Computed values

Crystal & Space group & Method & Remark & NbPt₇–CrPt₇ mixing energy (C2/m endmembers as reference) [meV/atom] \\
\hline
NbCrPt₁₄ & P1̄ & HSE06 & doubtful: it includes the strain energy of another functional's geometry & 0.421 \\